Simulation summary

CsTlIBr2 in P4/mmm was studied in GGA-PBE (remark: doubtful: the cell and its end members may not have kept one structure), where its mixing energy relative to CsTlBr3 and CsTlI3 in the Pm-3m structure equals 3.892 meV atom⁻¹.